Simulation summary

C16H14O7 [P-1] by HSE → calculated band gap 2.57 eV
RbCoFeF₆ [P1̄, #2] by HSE → calculated band gap 2.65 eV
ScRh₃ [Pm3̄m, #221] by HSE → calculated band gap 0.00 eV
Y₆CrBi₂ [P6̄2m, #189] by r²SCAN+rVV10 → calculated band gap 0.00 eV
K₆EuI₈ [Fm3̄m, #225] by HSE → calculated band gap 3.62 eV
Ba₃Au₄Zn₂ [C2/m, #12] by r²SCAN → calculated band gap 0.00 eV
Rb₃Zn₂VF₉ [P3̄m1, #164] by HSE → calculated band gap 3.01 eV
BaAg₂Nb₂O₇ [Imm2, #44] by HSE → calculated band gap 2.92 eV
Fr₃MnO₄ [Imm2, #44] by HSE → calculated band gap 3.77 eV
BaNi₂Ga₉ [P6/mmm, #191] by r²SCAN → calculated band gap 0.00 eV
ordered AgI₀.₅Cl₀.₅ [I4̄2d, #122] by HSE → calculated band gap 2.53 eV
NiAuSe₂ [P6₃/mmc, #194] by HSE → calculated band gap 0.00 eV